Simulation summary

Calculations on C on Si's site next to F on C's site in 4H-SiC in P63mc (4H polytype, charge +3, on the Si site with 4 C at 1.88 to 1.89 Å and the C site with 4 Si at 1.88 to 1.90 Å, atom: C with 3 C at 1.52 to 1.53 Å, part of the defect) with r2SCAN ΔSCF (remark: such values missed their lab check) yield a C 1s BE shift due to initial-state effects, relative to the pristine bulk value averaged over C sites of 4.93 eV. With DD-r2SCAN, we obtain for the point defect Li_Be in wurtzite beryllium monoxide (ground-state configuration in each charge state) (remark: not checked against measurements) a charge-state transition level (0/+) referenced to the VBM of 1.18 eV, a rate of change with pressure of ET − EV for the (+1/0) level of -8 meV/GPa and a linear pressure coefficient of E_CBM − ε(+1/0) of 59 meV/GPa.